First-principles data

Crystal & Space group & System & Method & Result \\
\hline
CuAg$_{2}$C$_{3}$N$_{3}$SeS$_{2}$ & Cm, no. 8 & - & GGA-PBEsol & cell volume per atom 21 A^3/atom \\
MgHgCd$_{2}$Te$_{4}$ & Cm, no. 8 & - & LDA & cell volume per atom 32 A^3/atom \\
Ir$_{4}$PdAuZn$_{6}$ & I4/mmm, no. 139 & +2% uniaxial strain parallel to [001] & HSEsol & theoretical bandgap energy 0.0 eV \\
AuIrSe$_{2}$ & R$\bar{3}$m, no. 166 & - & PET-OMAD-S (machine-learned potential) & cell volume per atom 22 A^3/atom \\